* the gas-phase dissociative electron attachment e⁻ + NFCl2 → NFCl + Cl⁻: CCSD(T)//ωB97X-D3(BJ) (remark: not checked against measurements) thermodynamic threshold energy at 0 K -2.03 eV